Computed values

Formula; Symmetry; Case; Functional; Result
YAg3Pd8Bi4 intermetallic; I4/mmm; -; r2SCAN; "density of states within about 0.4 eV of the Fermi level 0.421 states/eV per atom; energy of mixing from YPd2Bi and AgPd2Bi in the P4/mmm structure 0.301 meV/atom"
anti-ThCr2Si2-type La2BiO2; -; Y-on-Bi substitution, on 1 of 5 sublattice sites; r2SCAN+D3(BJ); density of states within about 0.4 eV of the Fermi level 0.196 states/eV per atom